crystal & method & remark & result \\
\hline
single tungsten adatom on Cu(111) whose surface layer is a quarter Co & RPBE & not checked against measurements; the adatom is metastable, as it's lower once it enters or rearranges the surface; the added element's arrangement is assumed & adatom migration barrier for hopping in the most favorable direction 1.075 eV; exchange-mechanism migration barrier of the adatom at the surface 0.784 eV \\
single titanium adatom on tantalum (110) subjected to 1.5% in-plane biaxial compression & RPBE & not checked against measurements; functionals disagree on its spin & adatom migration barrier for hopping in the most favorable direction 0.204 eV \\
isolated In_ad on Cl:Si(100)-(2×1) (one Si–Cl bond per dimer atom) & HSE06//r2SCAN+rVV10 & the same calculation in r2SCAN+rVV10 missed its lab check on barriers; may depend on the cell and k-mesh & adatom migration barrier for hopping in the most favorable direction 0.279 eV; second-lowest directional hopping barrier for surface diffusion 0.322 eV \\
isolated Mn atom on a WSe₂ monolayer under 1.5% in-plane biaxial tensile strain & r2SCAN+rVV10 & this method missed its lab check on barriers & adatom migration barrier for hopping in the most favorable direction 0.174 eV \\
a single B adatom on Hf(0001) & r2SCAN+rVV10 & this method missed its lab check on barriers; the slab's magnetism may be an artefact & adatom migration barrier for hopping in the most favorable direction 0.601 eV \\
a single Ta adatom on Ru(0001) under 1.5% of biaxial compression & DFT-PBEsol & not checked against measurements & adatom migration barrier for hopping in the most favorable direction 0.528 eV \\